Calculated properties

non-crystalline Ga-Zn oxide of metal composition Ga:Zn = 2:1, 11 non-hydroxyl O atoms (those within 4 Å of the defect) at interstitial H (charge +1; as a hydroxyl; nearest metals Zn at 2.3 Å, Ga at 2.4 Å, Ga at 2.9 Å, Zn at 3.0 Å and Ga at 3.1 Å) | DFT-r2SCAN (remark: not checked against measurements; a learned potential made the glass; includes a lasting rearrangement of the glass; without the cell's charged background, about 0.2 eV higher per unit of positive charge) | mean O 1s binding energy shift in the initial-state approximation, relative to the same atoms without the defect: 0.07 eV
a-In–Ga–Zn–O with cation ratio In:Ga:Zn = 3:2:1, 12 O atoms (those within 4 Å of the defect) at an O vacancy holding one H (charge +1; as H on metal; the missing O was bonded to 1 In, 1 Ga and 2 Zn; nearest metals In at 2.0 Å, Zn at 2.1 Å, Zn at 2.3 Å, Ga at 2.5 Å and In at 3.6 Å) | DFT-r2SCAN (remark: not checked against measurements; a learned potential made the glass; includes a lasting rearrangement of the glass; without the cell's charged background, about 0.2 eV higher per unit of positive charge) | mean O 1s binding energy shift in the initial-state approximation, relative to the same atoms without the defect: 0.10 eV
non-crystalline In-Zn oxide of metal composition In:Zn = 1:1, 14 O atoms (those within 4 Å of the defect) at an O vacancy (charge 0; the missing O was bonded to 3 In and 1 Zn; nearest metals Zn at 1.6 Å, In at 2.0 Å, In at 2.0 Å, In at 2.9 Å and In at 3.1 Å) | DFT-r2SCAN (remark: not checked against measurements; a learned potential made the glass) | mean O 1s binding energy shift in the initial-state approximation, relative to the same atoms without the defect: 0.05 eV
a-In–Ga–Zn–O with cation ratio In:Ga:Zn = 1:4:1, 102 O atoms, sample 4, generated by quenching, no defect introduced | DFT-r2SCAN (remark: not checked against measurements; a learned potential made the glass) | mean initial-state ΔE$_{B}$(O 1s) for the 18 sites with 2 Ga + 1 Zn coordination (zero at the mean of all O sites): -0.15 eV | average initial-state O 1s binding energy shift of the 26 atoms coordinated by 3 Ga, relative to the average over all O atoms: 0.25 eV | mean initial-state ΔE$_{B}$(O 1s) for the 3 sites with 2 In + 1 Ga coordination (zero at the mean of all O sites): -0.51 eV | mean initial-state ΔE$_{B}$(O 1s) for the 3 sites with 2 In + 2 Ga coordination (zero at the mean of all O sites): 0.18 eV | avg. O 1s ΔBE vs. overall mean (initial state, 4 sites bonded to 2 In + 1 Ga + 1 Zn): 0.05 eV | mean initial-state ΔE$_{B}$(O 1s) for the 22 sites with 1 In + 2 Ga coordination (zero at the mean of all O sites): -0.16 eV